Computed values

- Ca<sub>2</sub>BiAs(110) surface (P4/mmm, tetragonal), 10.0 Å thick film: DFT (PBEsol) electron work function 3.7 eV
- Au<sub>5</sub>Cu(100) surface (Cmmm, orthorhombic), 9.8 Å thick film: SOGGA electron work function 5.0 eV
- TiNb<sub>4</sub>Ge<sub>3</sub>(101) surface (I4/mcm, tetragonal), 11.2 Å thick film: r2SCAN meta-GGA electron work function 4.1 eV
- RhPt(10-11) surface (R-3m, rhombohedral), 9.4 Å thick film: rMS-RPBEl electron work function 5.2 eV
- TiTaMoRh(110) surface (F-43m, cubic), 8.8 Å thick film: MGGAC electron work function 4.7 eV
- TiNbO4 (I41md), (110) surface, 4.7 Å film: DFT (PBEsol) electron work function 4.2 eV
- YScAgCu, slab cut parallel to the (110) plane, thickness ≈ 10 Å, La substituted for the outermost Y: r2SCAN meta-GGA electron work function 2.9 eV
- Ba<sub>2</sub>NiO<sub>4</sub>(001) surface (I4/mmm, tetragonal), 6.4 Å thick film: WC electron work function 2.5 eV
- Pd<sub>3</sub>In<sub>2</sub>Sb(100) surface (Cmcm, orthorhombic), 12.2 Å thick film: DFT-LDA electron work function 4.4 eV
- ZrIrPtZn(100) surface (I-4m2, tetragonal), 10.2 Å thick film: MGGAC electron work function 4.3 eV
- MoSi2-type Au<sub>2</sub>Al(101) surface, 15.6 Å thick film: vdW-DF electron work function 4.6 eV
- Pd5S2 (C2/c), (001) surface, 10.7 Å film: r2SCAN meta-GGA electron work function 5.2 eV